Simulation summary

formula & case & method & remark & result \\
\hline
a free-standing (101) film of 8 cation layers cut from polar orthorhombic (Pca21) ZrO2 & polar axis c, with 4 H2O taken up on each face and 1 × (H⁺ taken off on the positive face and H⁺ added on the negative face) per 37 Å² cell & one-shot HSE06 on r²SCAN+rVV10 orbitals and geometries & not checked against measurements & surface energy γ (mean of both faces, relative to the crystal and free H2O at 0 K) -0.31 J m⁻²; relative energy (references: bulk monoclinic P21/c and free H2O, 0 K) -27.6 meV per cation; E_rel of the parent crystal (reference: bulk monoclinic P21/c) 62.4 meV per cation; energy change per cell on H2O uptake, relative to the bare film (negative if favourable) -9.680 eV \\
a free-standing (110) film of 8 cation layers cut from polar orthorhombic (Pca21) HfO2 & polar axis c, 2×1 cell, bare & LDA on r²SCAN+rVV10 geometries & not checked against measurements & surface energy γ (mean of both faces) 1.87 J m⁻²; E_rel (reference: bulk monoclinic P21/c) 582.0 meV per cation; E_rel of the parent crystal (reference: bulk monoclinic P21/c) 48.6 meV per cation; unsigned vacuum potential jump ΔV_vac between opposite faces 0.01 eV \\
free-standing (111) slab of monoclinic (P21/c) Hf0.5Zr0.5O2 with 3 cation layers & alternating planes of hafnium and zirconium, uptake of 4 H2O per 49 Å² cell on each face & r²SCAN on r²SCAN+rVV10 geometries & the same calculation in r2SCAN+rVV10 missed its lab check & surface energy γ (mean of both faces, relative to the crystal and free H2O at 0 K) -0.20 J m⁻²; ΔE per adsorbed H2O with respect to the clean film (negative when adsorption is favored) -1.216 eV \\